With HSEsol, we obtain for Ge₃C₂ (I4̄m2) a D(E) averaged from about 0.4 eV below to about 0.4 eV above E_F of 0.040 states/eV per atom.